Compound	Symmetry	System	Theory	Lattice parameter a [Å]	Cell parameter along the b axis [Å]	c-axis length [Å]	Shortest Sn–Sn distance [Å]
Zr7SnNb2C4N6	Cm	middle pair	PBEsol	11.23	6.482	13.69	4.573